Formula, Space group, Case, Theory, Remark, 300 K lattice-scattering resistivity in the basal plane [μΩ-cm], Phonon resistivity ρ_ph parallel to c at T = 300 K [μΩ-cm], Electron-phonon coupling constant λ, Electron MFP at 300 K [nm], expt.
Ti2NiAu, P4mm, -, r²SCAN, -, 20.80, 37.44, 0.303, 5.818, -
Sc2CuGa3, P3m1, on the lattice of Sc2AuGa3, r²SCAN, -, 19.54, 60.75, 0.112, 18.25, -
In3TePS, P3m1, -, r²SCAN, -, 25.66, 26.97, 0.672, 6.263, -
Cu3Mg2Ge, R-3m, -, r²SCAN, -, 8.563, 7.680, 0.273, 16.29, -
TiZrSi, P4/nmm, -, r²SCAN, -, 30.75, 86.99, 0.453, 3.367, -
Mg3Pd2CuGa3, P-62m, -, r²SCAN, -, 16.15, 17.01, 0.499, 8.765, -
Zn3GaHf2, R-3m, -, r²SCAN, -, 27.65, 26.65, 0.357, 4.873, -
tungsten monoboride, I41/amd, on the lattice of VB, GGA-PBEsol, -, 7.471, 9.962, 0.344, 12.48, "unstrained WB (β, Cmcm): resistivity 86 μΩ cm"
Hf2BSe, P63/mmc, -, r²SCAN, -, 18.83, 114.6, 0.354, 6.477, -
Zn4AuTa, P6/mmm, -, r²SCAN, -, 28.96, 16.04, 0.446, 6.304, -
In2NAs, R3m, -, r²SCAN, doubtful, 61.97, 121.1, 0.253, 10.24, -
NiTi2, I4/mmm, -, r²SCAN, -, 17.88, 24.39, 0.362, 5.745, -
RuHf2, I4/mmm, on the lattice of Ti2Ru, r²SCAN, -, 8.518, 20.69, 0.339, 8.598, -
Ti2PtCuIn2, P-6m2, -, r²SCAN, -, 89.02, 21.69, 0.599, 2.624, -
WMoTa2C2, P3m1, -, r²SCAN, -, 17.67, 15.79, 0.450, 7.011, -
Nb2TiCN2, P-3m1, -, r²SCAN, -, 40.85, 42.43, 1.613, 1.724, -
Cu2LiY3, P4/mmm, on the lattice of Y3PdCu2, GGA-PBEsol, -, 22.45, 38.62, 0.384, 5.194, -
ZnVNb6, I4/mmm, -, r²SCAN, doubtful, 57.06, 135.6, 1.390, 1.324, -
Zr3ZnN4, I4/mmm, on the lattice of MgZr3N4, r²SCAN, -, 25.56, 66.97, 0.812, 4.163, -
InBSb2, P-4m2, -, GGA-PBEsol, doubtful, 90.42, 96.11, 0.172, 11.85, -
Mo2W7, P-3m1, on the lattice of Ti2W7, r²SCAN, -, 6.133, 5.702, 0.287, 16.20, -
SrPt2SiAl, I-4m2, on the lattice of SrPt2GaAl, GGA-PBEsol, -, 14.25, 54.92, 0.517, 6.447, -
Mo5Nb2Hf, I4/mmm, -, r²SCAN, -, 5.807, 5.864, 0.326, 12.67, -
V4GeSiN2, P-6m2, -, r²SCAN, -, 48.74, 75.54, 1.129, 1.773, -